Simulation summary

With r2SCAN, we obtain for CsLiPbF6 (P312) a Vzz(Cs) of -9.07 ×10²¹ V/m², an EFG asymmetry parameter η at the Cs site of 0.00, a magnitude of CQ(Cs) of 0.753 MHz, a highest ν_NQR(Cs) of 0.161 MHz, a Vzz(Li) of -0.048 ×10²¹ V/m² and an EFG asymmetry parameter η at the Li site of 0.00. Calculations on Rb3SbCl6 (P21/c) with r²SCAN+rVV10 yield a Vzz(Sb) of 1.25 ×10²¹ V/m², an EFG asymmetry parameter η at the Sb site of 0.87, a magnitude of CQ(Sb) of 16.5 MHz and a highest ν_NQR(Sb) of 4.45 MHz. With r2SCAN, we obtain for LaGaF6 (R-3m) a Vzz(La) of 7.60 ×10²¹ V/m², an EFG asymmetry parameter η at the La site of 0.00, a magnitude of CQ(La) of 37.8 MHz, a highest ν_NQR(La) of 8.11 MHz, a Vzz(Ga) of -2.15 ×10²¹ V/m² and an EFG asymmetry parameter η at the Ga site of 0.00. Calculations on Rh2SbAs (Pmn21) with r2SCAN yield a Vzz(Sb) of -14.5 ×10²¹ V/m², an EFG asymmetry parameter η at the Sb site of 0.63, a magnitude of CQ(Sb) of 191 MHz, a highest ν_NQR(Sb) of 53.7 MHz, a Vzz(As) of 8.98 ×10²¹ V/m² and an EFG asymmetry parameter η at the As site of 0.58. Calculations on Rb4ScPu3S8 (R-3m) with r²SCAN+rVV10 yield a Vzz(Sc) of 0.49 ×10²¹ V/m², an EFG asymmetry parameter η at the Sc site of 0.00, a magnitude of CQ(Sc) of 2.60 MHz and a highest ν_NQR(Sc) of 0.557 MHz. Calculations on ScPd9Bi2 (P4/mmm) with r2SCAN yield a Vzz(Sc) of 0.68 ×10²¹ V/m², an EFG asymmetry parameter η at the Sc site of 0.00, a magnitude of CQ(Sc) of 3.61 MHz, a highest ν_NQR(Sc) of 0.774 MHz, a Vzz(Bi) of 7.97 ×10²¹ V/m² and an EFG asymmetry parameter η at the Bi site of 0.00. Calculations on K3CmF8 (I4/mmm) with r2SCAN yield a Vzz(F) of 12.6 ×10²¹ V/m² and an EFG asymmetry parameter η at the F site of 0.10. Calculations on BaAgAl2 (Cmcm) with r2SCAN yield a Vzz(Ba) of 13.0 ×10²¹ V/m², an EFG asymmetry parameter η at the Ba site of 0.66, a magnitude of CQ(Ba) of 74.1 MHz, a highest ν_NQR(Ba) of 39.6 MHz, a Vzz(Ag) of 7.45 ×10²¹ V/m² and an EFG asymmetry parameter η at the Ag site of 0.49. Calculations on ZnFe4F12 (C2/m) with r²SCAN+U yield a Vzz(Zn) of 4.78 ×10²¹ V/m², an EFG asymmetry parameter η at the Zn site of 0.73, a magnitude of CQ(Zn) of 14.1 MHz and a highest ν_NQR(Zn) of 3.90 MHz. Calculations on CeGe2O6 (C2/c) with r2SCAN yield a Vzz(Ce) of -10.3 ×10²¹ V/m², an EFG asymmetry parameter η at the Ce site of 0.52, a Vzz(Ge) of 4.29 ×10²¹ V/m², an EFG asymmetry parameter η at the Ge site of 0.52, a magnitude of CQ(Ge) of 20.3 MHz and a highest ν_NQR(Ge) of 3.32 MHz. Calculations on Tl2SrCrCl6 (P-1) with r²SCAN+U+rVV10 yield a Vzz(Tl) of 2.64 ×10²¹ V/m², an EFG asymmetry parameter η at the Tl site of 0.63, a Vzz(Sr) of -2.36 ×10²¹ V/m², an EFG asymmetry parameter η at the Sr site of 0.45, a magnitude of CQ(Sr) of 17.4 MHz and a highest ν_NQR(Sr) of 2.85 MHz. With r2SCAN, we obtain for Cu5Au4Ga (P-1) a Vzz(Ga) of 3.69 ×10²¹ V/m², an EFG asymmetry parameter η at the Ga site of 0.59, a magnitude of CQ(Ga) of 15.3 MHz and a highest ν_NQR(Ga) of 8.07 MHz.